First-principles data

| Crystal | Space group | Case | Theory | Result |
|---|---|---|---|---|
| Li$_{2}$Be$_{2}$O$_{3}$ | P4$_{3}$2$_{1}$2, No. 96 | F on the O site (F$_\text{O}$) | the study of a defect in HSE06 (with r²SCAN's lattice and size correction) | HSE06 donor transition level of the dopant below the conduction-band minimum 1.27 eV; HSE06 defect acceptor level above the VBM 6.48 eV; distance of the deepest charge transition level from the closer band edge, calculated with HSE06 1.27 eV |
| TiVO$_{4}$ | C2/m, No. 12 | - | r²SCAN+U+rVV10 | E$_{f}$ -2.87 eV per atom |